compound & symmetry & theory & result \\
\hline
C$_{14}$H$_{15}$FO$_3$S & P-1 & r2SCAN+rVV10 & avg. Bader vol. (C) 9.2 Å^3; avg. Bader vol. (H) 6.6 Å^3; avg. Bader vol. (O) 16.4 Å^3; avg. Bader vol. (S) 26.2 Å^3; avg. Bader vol. (F) 16.4 Å^3 \\
MnN$_2$F$_4$ & C2/m & HSE06 hybrid DFT & computed E$_{gap}$ 3.12 eV \\
UNp2O6 & Immm & r2SCAN meta-GGA & U spin moment magnitude (with SOC) 1.42 Bohr magnetons; Np spin moment magnitude (with SOC) 2.57 Bohr magnetons \\
C$_{28}$H$_{18}$N$_4$O$_4$S$_4$ & P-1 & r2SCAN+rVV10 & hull distance 369 meV per atom; cohesive energy E$_c$ 5.14 eV atom⁻¹; ρ 1.62 g/cm³ \\
Co$_5$CrO$_{12}$ & P-1 & r2SCAN+U+rVV10 & NN Co–O separation 1.86 Å; NN Cr–O separation 1.88 Å \\
C$_{12}$H$_{12}$N$_2$O$_7$ & P2$_1$2$_1$2 & r2SCAN+rVV10 & 2p orbital population per N atom (occupied states) 3.6; normalized first moment of the occupied N 2p projected density of states about the VBM -6.73 eV \\
Sr$_2$Al$_2$O$_5$ & Ima2 & r2SCAN meta-GGA & shear modulus of elasticity 63.7 GPa; Young's modulus 166 GPa; ν 0.30; ρ 4.59 g/cm³; hydrostatic bulk modulus 139 GPa; A^U 1.0 \\
SrNiSn & P4/nmm & r2SCAN meta-GGA & imaginary part of the interband dielectric function at 3 eV 6.4; imaginary part of the interband dielectric function at 5 eV 5.4 \\
Sr$_2$Ir$_3$InGa$_4$ & P-4m2 & r2SCAN meta-GGA & NN Ir–Ga separation 2.52 Å; NN In–Ga separation 2.67 Å; NN Sr–Ga separation 3.27 Å \\
MgCdNp$_2$O$_8$ & Cmmm & r2SCAN+U & heat of formation -2.69 eV atom⁻¹ \\
C$_{14}$H$_{26}$CdN$_2$O$_{14}$S$_2$ & P-1 & r2SCAN+rVV10 & energy separation between the two highest valence bands 0.35 eV \\
Sr2GaAl3 & Pmm2 & r2SCAN meta-GGA & wavelength of the reflectance dip 540 nm; reflectance R(λ$_{dip}$) 29 % \\